DFT results

1. CuRh2F11 [Iba2]: r2SCAN+rVV10 formation energy from the elements -1.62 eV atom⁻¹
2. HPPaRu [P4/nmm, no. 129]: r²SCAN dNN(Pa–H) 2.31 Å, dNN(Ru–P) 2.42 Å